At the PBE0-D3(BJ)/SMD//B3LYP-D4 level, the aqueous cleavage of the Si-O bond of Si(C(CH3)3)(OH)2-OSiH3 (a cluster model of a low-k film or a silane's monolayer) by F⁻ (explicit solvation by 3 further H2O, 1 mol dm⁻³ etchant, by an associative mechanism) (remark: this method missed its lab check; the change with temperature is unreliable) shows a log10 of the pseudo-first-order Eyring rate constant per bond in s⁻¹ at 80 °C and 1 mol/L etchant of -2.3.
At the ωB97M-V/C-PCM//B3LYP-D4 level, the aqueous cleavage of the B-O bond of [B(OH)3-OSiH3]⁻ (a cluster model of borosilicate glass) by H3PO4 (3 further explicit waters, etchant at 1 mol/L, dissociative path) (remark: this method missed its lab check; the change with temperature is unreliable) shows a log10 of the pseudo-first-order Eyring rate constant per bond in s⁻¹ at 80 °C and 1 mol/L etchant of 6.9 and a log10 of the pseudo-first-order Eyring rate constant per bond in s⁻¹ at 160 °C and 1 mol/L etchant of 7.9.
According to PBE0-D3(BJ)/SMD//B3LYP-D4, Si–N bond cleavage in Si(CH$_{3}$)(NH$_{2}$)$_{2}$-NHSiH$_{3}$ (a cluster model of SiCN) by H$_{3}$PO$_{4}$ in aqueous solution (explicit solvation by 3 further H2O, 1 mol dm⁻³ etchant, by an associative mechanism) (remark: this method missed its lab check; the change with temperature is unreliable; probably overstates the barrier, as another protonated group would leave first; ωB97M-V's Si-N barriers are far below those from measured etch rates) has a log10 of the pseudo-first-order Eyring rate constant per bond in s⁻¹ at 80 °C and 1 mol/L etchant of 5.4 and a log10 of the pseudo-first-order Eyring rate constant per bond in s⁻¹ at 160 °C and 1 mol/L etchant of 6.6.
According to ωB97M-V/C-PCM//B3LYP-D4, Si–O bond scission in Si(OSiH$_{3}$)$_{2}$(CH$_{3}$)-OSiH$_{3}$, a molecular model of low-k organosilicate glass, via acidic hydrolysis with H$_{3}$O⁺ in water (explicit solvation by 3 further H2O, 1 mol dm⁻³ etchant, by an associative mechanism) (remark: this method missed its lab check; the change with temperature is unreliable; probably too high, as the hydronium must stay beside the bond) has a log10 of the pseudo-first-order Eyring rate constant per bond in s⁻¹ at 80 °C and 1 mol/L etchant of -3.6 and a log10 of the pseudo-first-order Eyring rate constant per bond in s⁻¹ at 160 °C and 1 mol/L etchant of -2.4.
According to ωB97M-V/C-PCM//B3LYP-D4, the aqueous oxidation of the Si-Si bond of SiH2-Si on an edge of a ten-atom cage cut from silicon and capped with H, as on a (100) face (a cluster model of silicon) by H2O2 (3 further explicit waters, etchant at 1 mol/L, multistep oxidation) (remark: this method missed its lab check; the change with temperature is unreliable; a lower path may exist) has a log10 of the pseudo-first-order Eyring rate constant per bond in s⁻¹ at 80 °C and 1 mol/L etchant of -9.7.
According to PBE0-D3(BJ)/SMD//B3LYP-D4, hydrolytic cleavage of the germanium–silicon bond of the SiGe model compound GeH$_{2}$(SiH$_{3}$)-SiH$_{3}$ by H$_{3}$O⁺ in aqueous acid (reactants plus 3 explicit H2O, etchant conc. 1 M, direct non-adduct route) (remark: this method missed its lab check; the change with temperature is unreliable; ωB97M-V's barriers for Ge and SiGe are far above those from measured etch rates) has a log10 of the pseudo-first-order Eyring rate constant per bond in s⁻¹ at 80 °C and 1 mol/L etchant of -18.0 and a log10 of the pseudo-first-order Eyring rate constant per bond in s⁻¹ at 160 °C and 1 mol/L etchant of -13.9.
According to r2SCAN-D4/SMD//B3LYP-D4, the cleavage of the Si-N bond in SiF$_{3}$-N(SiH$_{3}$)$_{2}$ (a Si3N4 model cluster) by aqueous F⁻ (explicit solvation by 3 further H2O, 1 mol dm⁻³ etchant, by an associative mechanism) (remark: this method missed its lab check; the change with temperature is unreliable; ωB97M-V's Si-N barriers are far below those from measured etch rates) has a log10 of the pseudo-first-order Eyring rate constant per bond in s⁻¹ at 80 °C and 1 mol/L etchant of 6.1.
According to ωB97M-V/C-PCM//B3LYP-D4, H$_{3}$PO$_{4}$-assisted hydrolysis of the Si–O bond in Si(CH$_{3}$)(OH)$_{2}$-OSi(OH)$_{3}$ (a low-k organosilicate cluster model) in aqueous solution (reactants plus 3 explicit H2O, etchant conc. 1 M, direct non-adduct route) (remark: this method missed its lab check; the change with temperature is unreliable) has a log10 of the pseudo-first-order Eyring rate constant per bond in s⁻¹ at 80 °C and 1 mol/L etchant of -2.3 and a log10 of the pseudo-first-order Eyring rate constant per bond in s⁻¹ at 160 °C and 1 mol/L etchant of -1.8.
According to DLPNO-CCSD(T)/CBS//B3LYP-D4 plus ωB97M-V/SMD solvation, Si–Si bond cleavage by water in the Si cluster model SiF$_{3}$-SiH$_{3}$ in the aqueous phase (model with 3 extra explicit waters, reacting associatively in pure water) (remark: this method missed its lab check; the change with temperature is unreliable) has a log10 of the per-bond transition state theory rate in s⁻¹ at 80 °C in pure H2O of -5.5 and a log10 of the per-bond transition state theory rate in s⁻¹ at 160 °C in pure H2O of -3.6.
At the PBE0-D3(BJ)/SMD//B3LYP-D4 level, H$_{3}$PO$_{4}$-facilitated water attack on cluster-modeled SiCN (Si(NH$_{2}$)$_{3}$-N(CH$_{3}$)SiH$_{3}$) with Si-N bond rupture in an aqueous medium (explicit solvation by 3 further H2O, 1 mol dm⁻³ etchant, by an associative mechanism) (remark: this method missed its lab check; the change with temperature is unreliable; probably overstates the barrier, as another protonated group would leave first; rough, as its top isn't a saddle; B3LYP-D4 and ωB97M-V disagree, so the saddle may be misplaced; ωB97M-V's Si-N barriers are far below those from measured etch rates) shows a log10 of the pseudo-first-order Eyring rate constant per bond in s⁻¹ at 80 °C and 1 mol/L etchant of 2.1 and a log10 of the pseudo-first-order Eyring rate constant per bond in s⁻¹ at 160 °C and 1 mol/L etchant of 4.1.
According to LC-ωPBE-D3(BJ)/SMD//B3LYP-D4, OH⁻-mediated Si–N bond breaking in the Si(NH$_{2}$)$_{2}$(OH)-NH$_{2}$ cluster model of silicon nitride in water (explicit solvation by 3 further H2O, 1 mol dm⁻³ etchant, by an associative mechanism) (remark: this method missed its lab check; the change with temperature is unreliable; ωB97M-V's Si-N barriers are far below those from measured etch rates) has a log10 of the pseudo-first-order Eyring rate constant per bond in s⁻¹ at 80 °C and 1 mol/L etchant of 0.6.
According to r2SCAN-D4/SMD//B3LYP-D4, the aqueous cleavage of the Al-O bond of [Al(OH)3-OSi(OH)3]⁻ (a cluster model of a silicate of Al) by HF with H3O⁺ (extra explicit H2O: 3, etchant: 1 mol/L, preassociated, pathway: metal binds incoming ligand first) (remark: this method missed its lab check; the change with temperature is unreliable; the metal has fewer neighbors than in many solids, so may react far more easily than its film; the metal may hold too few waters; ωB97M-V's barriers on metals are below measured ones; forms with a further bridge, which can be much lower, were left out) has a log10 of the Eyring rate constant per bond (s⁻¹) at 80 °C and 1 M preassociated etchant of 6.5.
According to PBE0-D3(BJ)/SMD//B3LYP-D4, the wet chemical oxidation of the In-As bond in InAs (cluster model InCl$_{2}$(H$_{2}$O)-AsH$_{2}$) by aqueous H$_{2}$O$_{2}$ (3 additional explicit water molecules, 1 M etchant, stepwise oxidation) (remark: this method missed its lab check; the change with temperature is unreliable; B3LYP-D4 and ωB97M-V disagree, so the saddle may be misplaced; the metal has fewer neighbors than in many solids, so may react far more easily than its film; the metal may hold too few waters; ωB97M-V's barriers on metals are below measured ones) has a log10 of the pseudo-first-order Eyring rate constant per bond in s⁻¹ at 80 °C and 1 mol/L etchant of -1.6.
According to r2SCAN-D4/SMD//B3LYP-D4, the aqueous cleavage of the Ge-Si bond of Ge(OSiH3)(SiH3)2-SiH3 (a cluster model of SiGe under its native oxide) by water (model with 3 extra explicit waters, reacting directly in pure water without forming an adduct) (remark: this method missed its lab check; the change with temperature is unreliable; ωB97M-V's barriers for Ge and SiGe are far above those from measured etch rates) has a log10 of the per-bond transition state theory rate in s⁻¹ at 80 °C in pure H2O of -11.8 and a log10 of the per-bond transition state theory rate in s⁻¹ at 160 °C in pure H2O of -8.7.
At the PBE0-D3(BJ)/SMD//B3LYP-D4 level, the aqueous cleavage of the Si-H bond of Si(OSiH3)(SiH3)(OH)-H (a cluster model of silicon with oxygen) by F⁻ (explicit solvation by 3 further H2O, 1 mol dm⁻³ etchant, by an associative mechanism) (remark: this method missed its lab check; the change with temperature is unreliable) shows a log10 of the pseudo-first-order Eyring rate constant per bond in s⁻¹ at 80 °C and 1 mol/L etchant of 2.0.
According to r2SCAN-D4/SMD//B3LYP-D4, the aqueous oxidation of the Ge-H bond of GeH(GeH3)2-H (a cluster model of germanium) by H2O2 with F⁻ (3 further explicit waters, etchant at 1 mol/L, its parts already together, one-step oxidation) (remark: this method missed its lab check; the change with temperature is unreliable; B3LYP-D4 and ωB97M-V disagree, so the saddle may be misplaced; ωB97M-V's barriers for Ge and SiGe are far above those from measured etch rates) has a log10 of the Eyring rate constant per bond (s⁻¹) at 80 °C and 1 M preassociated etchant of -2.0.